DFT results

Task: estimate the r2SCAN+SOC result for S incorporated on the N sublattice (site 2 of 2) in TaWN in P31m (1-in-9 replacement).
Answer: substitution energy E_sub 3.40 eV

Task: estimate the r2SCAN+rVV10 result for Co incorporated on the Pt sublattice (10-fold site) in MoPt₂Si₃ in Pmc2₁ (1-in-8 replacement).
Answer: substitution energy E_sub 0.76 eV

Q: What does HSE06 give for Mg substituting for Ag in AgZn7Ga4 in P-3m1 (1 in 4)?
A: The substitution energy E_sub is -0.13 eV.

Task: estimate the r2SCAN+rVV10 result for As incorporated on the Se sublattice in NaCl-type SnSe (1-in-16 replacement) (remark: doubtful).
Answer: substitution energy E_sub 0.84 eV

Q: What does HSE06 give for Nb incorporated on the Al sublattice (6-fold site) in Pt₂Al₃ in P-3m1 (1-in-18 replacement)?
A: The substitution energy E_sub is 2.54 eV.

Q: What does optB88-vdW give for W substituting for Ge in GeS2 in P42/nmc (1 in 8) (remark: doubtful: it includes the strain energy of another functional's geometry)?
A: The substitution energy E_sub is 0.27 eV.

Task: estimate the MACE-MPA-0 (machine-learned potential) result for Al incorporated on the Ga sublattice (site 2 of 2) in InGa₃As₂Sb₂ in C2 (1-in-12 replacement).
Answer: substitution energy E_sub -0.14 eV

Task: estimate the BLYP result for Fe incorporated on the Ni sublattice (site 2 of 3) in Hf₂PdNi₃Al₂ in P-4m2 (1-in-12 replacement) (remark: doubtful: it includes the strain energy of another functional's geometry).
Answer: substitution energy E_sub 0.43 eV

Task: estimate the LDA result for Ir incorporated on the Ru sublattice in MoRu₄Al₃ in I4/mmm (1-in-16 replacement) (remark: doubtful: it includes the strain energy of another functional's geometry).
Answer: substitution energy E_sub -0.62 eV

Task: estimate the r2SCAN+D3(BJ) result for Sr incorporated on the Na sublattice (site 2 of 2) in Na₂CdSnS₄ in I-4 (1-in-8 replacement).
Answer: substitution energy E_sub -0.87 eV

Q: What does vdW-DF give for La incorporated on the Ca sublattice in CaMnF₆ in P312 (1-in-6 replacement) (remark: doubtful: it includes the strain energy of another functional's geometry)?
A: The substitution energy E_sub is -1.64 eV.

Q: What does HSE06 give for C incorporated on the N sublattice (6-fold site) in Mg₃MnN₃ in Cmcm (1-in-12 replacement)?
A: The substitution energy E_sub is 3.07 eV.

Q: What does HSE06 give for O incorporated on the F sublattice in MnTiF₆ in Fm-3m (1-in-24 replacement)?
A: The substitution energy E_sub is 2.51 eV.

Task: estimate the PBEsol result for Ti incorporated on the Al sublattice in chalcopyrite AgAlS₂ (1-in-8 replacement).
Answer: substitution energy E_sub 0.33 eV

Task: estimate the PET-OMat-S (machine-learned potential) result for Re incorporated on the Ta sublattice in fergusonite GdTaO₄ in C2/c (1-in-4 replacement).
Answer: substitution energy E_sub 5.82 eV

Task: estimate the HSE06 result for Cu incorporated on the Be sublattice in BeAg₂SnSe₄ in I-42m (1-in-4 replacement) (remark: doubtful: it includes the strain energy of another functional's geometry).
Answer: substitution energy E_sub 1.56 eV